DFT results

crystal; symmetry; theory; result
C6H12CaO12S2; P-1, #2; r²SCAN+rVV10; "elastic constant C24 -0.4 GPa; elastic constant C25 3.6 GPa; elastic constant C26 2.7 GPa; elastic constant C34 1.9 GPa; elastic constant C35 6.9 GPa; elastic constant C36 -2.8 GPa"
rocksalt scandium monoselenide; -; DFT (r2SCAN); "elastic constant C11 211 GPa; elastic constant C12 27.2 GPa; elastic constant C44 26.2 GPa"
GdMnB4; Pbam, #55; DFT (r2SCAN); "elastic constant C44 182 GPa; elastic constant C55 186 GPa; elastic constant C66 217 GPa"
Pd7AuTe2; I4/mmm, #139; DFT (r2SCAN); "elastic constant C11 145 GPa; elastic constant C12 129 GPa; elastic constant C13 128 GPa; elastic constant C33 163 GPa; elastic constant C44 47.7 GPa; elastic constant C66 36.7 GPa"
ScNi2; Fd-3m; DFT (r2SCAN); "elastic constant C11 221 GPa; elastic constant C12 123 GPa; elastic constant C44 83.3 GPa"
Rb6Si10O23; Amm2; DFT (r2SCAN); "elastic constant C44 23.0 GPa; elastic constant C55 29.5 GPa; elastic constant C66 26.0 GPa"
IrAgB; Fdd2, #43; DFT (r2SCAN); "elastic constant C11 277 GPa; elastic constant C12 152 GPa; elastic constant C13 182 GPa; elastic constant C22 353 GPa; elastic constant C23 133 GPa; elastic constant C33 326 GPa"
Rb2KMoF6; Fm-3m, #225; r²SCAN+U; "elastic constant C11 93.3 GPa; elastic constant C12 12.4 GPa; elastic constant C44 6.3 GPa"
GaAl3O6; R-3; DFT (r2SCAN); elastic constant C15 0.0 GPa
MgCoRuO6; P-31c; r²SCAN+U; "elastic constant C11 296 GPa; elastic constant C12 118 GPa; elastic constant C13 88.9 GPa; elastic constant C33 157 GPa; elastic constant C44 73.1 GPa; elastic constant C15 -1.5 GPa"
La5Co2Ge; I4/mcm, #140; DFT (r2SCAN); "elastic constant C11 66.2 GPa; elastic constant C12 38.4 GPa; elastic constant C13 34.1 GPa; elastic constant C33 68.5 GPa; elastic constant C44 7.5 GPa; elastic constant C66 16.2 GPa"
Ba2CuZn2; C2/m, #12; DFT (r2SCAN); "elastic constant C11 33.8 GPa; elastic constant C12 20.9 GPa; elastic constant C13 20.0 GPa; elastic constant C22 39.2 GPa; elastic constant C23 21.1 GPa; elastic constant C33 36.9 GPa"
KCa2(HPO4)(H2PO4)3·2H2O; P1, #1; DFT (r2SCAN); "elastic constant C45 2.2 GPa; elastic constant C46 3.0 GPa; elastic constant C56 6.3 GPa"
LiMo6Cl13; P-1, #2; r²SCAN+U; "elastic constant C24 -0.4 GPa; elastic constant C25 1.3 GPa; elastic constant C26 -2.8 GPa; elastic constant C34 7.7 GPa; elastic constant C35 -6.3 GPa; elastic constant C36 -2.9 GPa"
Hf4FeCo; I422, #97; DFT (r2SCAN); "elastic constant C11 178 GPa; elastic constant C12 141 GPa; elastic constant C13 74.8 GPa; elastic constant C33 224 GPa; elastic constant C44 36.1 GPa; elastic constant C66 52.8 GPa"
YMg2ZrAu4; P4/mmm; DFT (r2SCAN); "elastic constant C11 162 GPa; elastic constant C12 69.0 GPa; elastic constant C13 88.9 GPa; elastic constant C33 141 GPa; elastic constant C44 27.1 GPa; elastic constant C66 21.1 GPa"